Calculations on CuNiAl12 (R-3) with LDA (remark: doubtful: it includes the strain energy of another functional's geometry) yield a ΔE_mix vs. R3̄ NiAl₆ and R3̄ CuAl₆ of -0.401 meV per atom.